Simulation summary

According to DFT (PBEsol), a 2D sheet of HfSe4V (+1% uniaxial strain along a shortest lattice vector) has a work function of 5.4 eV.